MS2 gives zinc-blende VN a DOS within ~0.2 eV of EF of 1.065 states/eV per atom, an average Fermi velocity of 2.447 10⁵ m/s and an energy difference ΔE vs. the rock salt (B1) structure of 231.7 meV atom⁻¹.

SCAN gives TiVGe2 (Cmmm) (on the lattice of TiNbGe2) a DOS within ~0.2 eV of EF of 0.673 states/eV per atom and an average Fermi velocity of 3.285 10⁵ m/s.